Q: What does DFT-HSE06 give for orthorhombic ordered Ta0.8Nb0.2W (Cmmm) (remark: doubtful)?
A: The ΔH_mix relative to Ta2W3 (I4/mmm) and Ta2Nb3 (I4/mmm) is 12.22 meV/atom.

Task: estimate the DFT-PBEsol result for orthorhombic Ta4Nb3W3 (Amm2) (remark: doubtful).
Answer: ΔH_mix relative to Ta2W3 (I4/mmm) and Ta2Nb3 (I4/mmm) 10.74 meV/atom